1. monoclinic Bi2RbS4Tl (space group C2, #5): r2SCAN meta-GGA m*_max (electrons and holes, all directions) 1.45 m_e
2. monoclinic GeIrSe (space group P2_1/c, #14): r2SCAN+rVV10 m*_max (electrons and holes, all directions) 1.80 m_e